Computed values

TaRh6In5 in Cmmm by DFT-r2SCAN -> compression modulus 178 GPa
La2Pd2O5 (110) surface in P42/m by DFT-r2SCAN -> surface energy 1.26 J m⁻²